Compound	Space group	Method	Result
Bi25O38	P1	r2SCAN	second-order elastic constant C24 2.1 GPa; second-order elastic constant C25 -2.2 GPa; second-order elastic constant C26 10.1 GPa; second-order elastic constant C34 2.4 GPa; second-order elastic constant C35 -0.4 GPa; second-order elastic constant C36 -4.1 GPa
CeCuSe2	P21/c	r2SCAN	effective density of states in the valence band at 300 K 1e+20 per cm³; VB1–VB2 splitting in the spin channel of the VBM 0.00 eV; absolute energy difference between the majority- and minority-spin VBMs 0.49 eV